First-principles data

Formula, Case, Functional, Remark, Spacing between cation layers 7 and 8 (counted from the polarization's positive face) [Å]
"substrate-free ZrO₂ film with a thickness of 8 cation layers, cut parallel to the (101) plane of the polar Pca21 crystal", "polar axis along c, under +1.5% biaxial strain, 1 OH⁻ adsorbed on the positive surface and 1 H⁺ on the negative surface per 38 Å² cell", r²SCAN+rVV10, not checked against measurements, 1.597
"substrate-free Hf₀.₅Zr₀.₅O₂ film with a thickness of 8 cation layers, cut parallel to the (011) plane of the polar Pca21 crystal", "polar axis: c, ordering: alternate Hf and Zr planes, adsorbate loading per face: 3 NH₃ per 37 Å²", r²SCAN+rVV10, not checked against measurements, 1.683
"substrate-free HfO₂ film with a thickness of 8 cation layers, cut parallel to the (011) plane of the polar Pca21 crystal", "polar axis: c, adsorbed NH₃: 3 per face, cell area: 37 Å²", r²SCAN+rVV10, not checked against measurements, 1.683